{"compound": "UO₃ (uranium oxide)", "space_group": "P2₁2₁2₁", "system": "H on the O site (site 1 of 3), 1-in-24 replacement", "method": "r2SCAN", "total spin magnetic moment of the cell [Bohr magnetons]": 1, "maximum local spin moment [Bohr magnetons]": 0.804}
{"compound": "MnBr₂ (manganese bromide)", "space_group": "P6₃mc", "system": "isolated sheet, 2L", "method": "r²SCAN+rVV10", "ionization potential (IP) [eV]": 6.49}